Compound & Symmetry & Case & Functional & Remark & Result \\
\hline
YPO$_4$ (yttrium phosphate) & - & slab cut parallel to the (100) plane, ca. 10 Å thick & LDA & - & ionization potential 7.38 eV \\
(001) rocksalt hafnium carbide surface & Fm-3m & 20.7-Å-thick slab & LDA & - & electronic density of states near the Fermi level (within about 0.2 eV) 0.120 states/eV per atom \\
WTiNbVO$_8$ & Pm & - & LDA & - & electronic density of states near the Fermi level (within about 0.4 eV) 0.503 states/eV per atom; spin polarisation in the vicinity of the Fermi level 30.40 %; maximum site-projected spin moment 1.115 Bohr magnetons \\
Ti$_3$GeO$_8$ & Imm2 & - & LDA & doubtful: the cell and its end members may not have kept one structure & E$_{mix}$ (ref. TiO$_2$ and GeO$_2$, both I4/mmm) -21.70 meV/atom \\
(110) fluorite-type Al$_2$Cu surface & - & 10.2-Å-thick slab & PBE+D3 & - & workfunction 4.42 eV \\
ZrAsBr & P3m1 & - & optB88-vdW & - & electron effective mass m* 1.00 m0 \\
(001) B1 hafnium nitride surface & - & 13.5-Å-thick slab & GGA-PBEsol & - & electronic density of states near the Fermi level (within about 0.2 eV) 0.274 states/eV per atom \\
SrCu$_2$O$_3$ & Pmmn & - & SevenNet-0 (machine-learned potential) & - & average volume per atom 13.6 Å3/atom \\
(001) AgPdMn$_2$As$_2$ surface & P-4m2 & 6.5-Å-thick slab & GGA-PBEsol & not the ground state & total magnetic moment per atom 1.49 μB/atom \\
zincblende gallium bismuthide & - & In at the Ga position, 1 out of 16 & GGA-PBE & doubtful: it includes the strain energy of another functional's geometry & substitution energy E$_{sub}$ 0.03 eV \\
Sn3SiGe4 & P-43m & - & revPBE & - & electronic density of states near the Fermi level (within about 0.4 eV) 0.050 states/eV per atom \\
Ga$_6$P$_5$N & P31m & - & WC & - & theoretical bandgap 0.50 eV \\
Ta$_2$NbTe$_6$ & Cm & - & GGA-PBE & - & lattice parameter a 15.18 angstrom; length of lattice vector b 3.645 angstrom; lattice parameter c 9.646 angstrom; density 8.219 g/cm³; mean nearest-neighbour distance 2.753 angstrom; angle between the a and c axes of the conventional cell 112.5 deg \\
LiGaO$_2$ (lithium gallate) & Pna2$_1$ & (100) surface, 8.1-Å-thick slab & SCAN & - & EA 3.59 eV \\
Ni$_2$B (dinickel boride) & I4/mcm & (100) surface, 9.9-Å-thick slab & r²SCAN & - & electronic density of states near the Fermi level (within about 0.2 eV) 0.663 states/eV per atom \\
(11-20) HgZnSSe surface & P3m1 & 6.1-Å-thick slab & HSE & - & ionization potential 6.33 eV \\
CaBe2Ge2 & P4/nmm & (100) surface, 4.0 Å film & PBEsol+D3 & doubtful: it includes the strain energy of another functional's geometry & specific surface energy 1.27 J/m2 \\
In$_2$GaAlN$_4$ & P3m1 & Zn at the Al position, 1 out of 4 & GGA-PBE & - & lattice parameter a 3.375 angstrom; lattice parameter c 11.07 angstrom; doped-site bond distance d$_{avg}$, averaged over the 4 nearest neighbours 2.100 angstrom; ΔV/V (per-atom volumes) 0.858 % \\
(10-10) L1₁-ordered PtCu surface & - & 6.3-Å-thick slab & MEAM (force field) & - & specific surface energy 1.71 J/m2 \\
InAlSO$_2$ & P1 & - & GGA-PBEsol & - & ΔE$_f$ -1.74 eV/atom \\
TiSn$_3$S$_8$ & R-3m & neutral interstitial H atom, pure-element reservoirs, 24-atom supercell & GGA-PBE & - & formation energy E$_f$ -0.10 eV \\
novgorodovaite (CaCH$_2$O$_3$Cl) & - & neutral C self-interstitial, 32-site supercell & GGA-PBE & - & theoretical widest gap in the density of states around E$_F$ 1.687 eV; theoretical gap between the highest occupied and lowest unoccupied levels 1.687 eV \\
zincblende indium arsenide & F-43m & neutral missing In atom, 32-atom simulation cell, In-rich chemical potentials & GGA-PBEsol & doubtful & formation energy E$_f$ 3.37 eV \\
HfAlN & Pmn2$_1$ & C at the N position, with 12.5% carbon & GGA-PBE & - & electronic density of states near the Fermi level (within about 0.4 eV) 0.200 states/eV per atom \\
Ta3N5 & - & (001) film, about 10 Å thick & HSE06@PBE & - & theoretical bandgap 2.38 eV \\
Ru$_2$Pt$_2$NiAl$_5$ & P4mm & neutral missing Al atom (next to 6 Al, 4 Pt and 4 Ru), 40-site supercell & r²SCAN & - & electronic density of states near the Fermi level (within about 0.4 eV) 0.450 states/eV per atom \\
BaNi$_2$Bi$_2$O$_8$ & R-3 & - & MACE-MPA-0 (machine-learned potential) & doubtful: it relaxed to a cell whose proportions differ from the given one's by over 8% & bulk modulus 54 GPa \\
(11-20) LaAgO$_2$ surface & P6$_3$/mmc & 9.6-Å-thick slab & HSEsol & - & ionization potential 4.92 eV \\
Bi$_2$O$_2$Se (bismuth oxyselenide) & I4/mmm & (101) surface, 7.5-Å-thick slab & LDA & - & specific surface energy 0.75 J/m2 \\
Sr2HfZrO6 & C2/m & - & GGA-PBE & - & mean interatomic distance between hafnium and its 6 nearest neighbouring atoms 2.100 angstrom; mean interatomic distance between zirconium and its 6 nearest neighbouring atoms 2.103 angstrom \\
ThCr2Si2-type BaRh$_2$As$_2$ & - & - & GGA-PBEsol & - & electronic density of states near the Fermi level (within about 0.4 eV) 0.619 states/eV per atom \\
TiAl (titanium aluminide) & P4/nmm & (100) surface, 9.8-Å-thick slab & vdW-DF-cx & doubtful: it includes the strain energy of another functional's geometry & specific surface energy 2.00 J/m2 \\